- CH3CH(CH2)CH3 on Al-terminated Al3Ta(110) with 17.2 preadsorbed Al atoms per nm², surface cell area 1.4 nm²: rev-vdW-DF2 (remark: the surface itself rearranges) shortest bond from adsorbate C to surface Al 2.01 Å, longest C-C bond length within the adsorbate 1.54 Å
- cyclo[CH2CH2CHCHCH] adsorbed on Al-terminated Ni2Al3(10-11): rev-vdW-DF2 shortest bond from adsorbate C to surface Al 2.02 Å, longest C-C bond length within the adsorbate 1.56 Å